First-principles data

crystal  symmetry  case  method  remark  result
N2 Sr6 Te3  #139  at a temperature of 600 K  r2SCAN+rVV10  -  upper cut-off frequency enclosing 50% of the integrated spectral thermal conductivity κ(ω) for 100 nm grains 64 cm⁻¹; upper cut-off frequency enclosing 90% of the integrated spectral thermal conductivity κ(ω) for 100 nm grains 324 cm⁻¹
O8 Sn1 Zr3  #121  conduction electrons  r2SCAN+SOC  -  thermopower at 900 K for a doping level of 1e+18 cm⁻³ -771 uV/K; thermopower at 900 K for a doping level of 1e+19 cm⁻³ -573 uV/K; thermopower at 900 K for a doping level of 1e+20 cm⁻³ -378 uV/K; thermopower at 900 K for a doping level of 1e+21 cm⁻³ -194 uV/K
Ba3 Fe2 O9 Rh1  #186  -  r2SCAN+U  -  Ba c-axis RMS displacement at 298 K 0.086 Å; rms thermal displacement of Ba atoms normal to the c axis at 298 K 0.078 Å; Fe c-axis RMS displacement at 298 K 0.065 Å; rms thermal displacement of Fe atoms normal to the c axis at 298 K 0.068 Å; Rh c-axis RMS displacement at 298 K 0.057 Å; rms thermal displacement of Rh atoms normal to the c axis at 298 K 0.060 Å
Al1 Ga1 Mg1 O4  #91  -  r2SCAN  -  electron polaron coupling constant α 1.42; electron polaron binding energy 132 meV; polaron mass for electrons 0.47 mₑ; Fröhlich coupling constant α for holes 3.81; hole-polaron binding energy E_b 369 meV; m_pol (holes) 8.0 mₑ
barium zirconium oxide  #140  conduction electrons  HSE06+SOC  -  (S²σ/τ)_max at T = 300 K subject to abs(S) ≥ 100 μV/K 12 ×10¹⁰ W/(m K² s)
ordered Hf0.5Ti0.5Se2  #10  -  r2SCAN+SOC  The undoped crystal's own electrons and holes change the coefficient by 10 μV/K or more up to 10¹⁹ per cm³ at 300 K, up to 10²⁰ at 600 K and up to 10²⁰ at 900 K, and the second set's often at heavier doping and lower temperature too. Those values hang on the overlap, and on giving electrons and holes the same relaxation time. r2SCAN can close a real gap. HSE06 gives these bands a gap of 0.27 eV  Seebeck coefficient α (undoped, direction of maximum σ, T = 300 K) -13 uV/K; Seebeck coefficient α (undoped, direction of maximum σ, T = 600 K) -23 uV/K; Seebeck coefficient α (undoped, direction of maximum σ, T = 900 K) -26 uV/K; Seebeck coefficient α without doping (second most conductive axis, T = 300 K) 35 uV/K; Seebeck coefficient α without doping (second most conductive axis, T = 600 K) 31 uV/K; Seebeck coefficient α without doping (second most conductive axis, T = 900 K) 23 uV/K
As1 Bi1 Se3  #11  -  r2SCAN+SOC  The undoped crystal's own electrons and holes change the coefficient by 10 μV/K or more up to 10¹⁹ per cm³ at 600 K and up to 10²⁰ at 900 K, and the second set's often at heavier doping and lower temperature too. Those values hang on the gap, and on giving electrons and holes the same relaxation time. r2SCAN usually makes a gap too narrow. HSE06 gives these bands a gap of 0.67 eV  300 K intrinsic carrier concentration 3.7e+15 cm^-3; 600 K intrinsic carrier concentration 1.1e+18 cm^-3; 900 K intrinsic carrier concentration 1.1e+19 cm^-3
HgZn2S3  Fdd2  -  r2SCAN  signs depend on the cell's orientation  NLO coefficient d31 -26.3 pm/V; NLO coefficient d32 25.8 pm/V; NLO coefficient d33 0.14 pm/V
Ga2 Th1  #141  p-type conduction  HSE06+SOC  -  thermopower at 600 K for a doping level of 1e+18 cm⁻³ -2 uV/K; thermopower at 600 K for a doping level of 1e+19 cm⁻³ 8 uV/K; thermopower at 600 K for a doping level of 1e+20 cm⁻³ 87 uV/K; thermopower at 600 K for a doping level of 1e+21 cm⁻³ 68 uV/K
Mg5TeSe4  P3m1  at 300 K  r2SCAN+rVV10  -  upper cut-off frequency enclosing 50% of the integrated spectral thermal conductivity κ(ω) for 100 nm grains 68 cm⁻¹; upper cut-off frequency enclosing 90% of the integrated spectral thermal conductivity κ(ω) for 100 nm grains 113 cm⁻¹
Ca1 Ge2 Ru2  #139  -  r2SCAN  -  mean Ca on-site force constant 54 N/m; mean Ru on-site force constant 228 N/m; mean Ge on-site force constant 199 N/m
Co16 Hf6 Si7  #225  -  r2SCAN  -  Hf RMS displacement per axis at 298 K 0.059 Å; Co RMS displacement per axis at 298 K 0.058 Å; Si RMS displacement per axis at 298 K 0.062 Å